MgAgSn [I4/mmm, No. 139] by HSE06 => computed Eg 0.00 eV